Calculated properties

According to LAK on r2SCAN geometries, a Ga atom (neighbours O at 1.82, 1.84, 1.85 and 1.89 Å; nearest metal Zn at 2.71 Å; 4.13 Å from the defect) at an O vacancy (charge +1; the missing O was bonded to 2 In, 1 Ga and 1 Zn; nearest metals Ga at 1.9 Å, Zn at 2.4 Å, In at 2.7 Å, In at 2.8 Å and Zn at 3.4 Å) in amorphous InGaZnO4 of low density (4.75 g/cm³) (remark: a learned potential made the glass; this form is never the stable one in HSE06) has an integrated s spin density within the atom's PAW sphere of 0.002 electrons, a l = 1 projected spin population in the atom's PAW augmentation sphere of 0.003 electrons and a spin-up minus spin-down d occupation in the atom's PAW sphere of 0.001 electrons.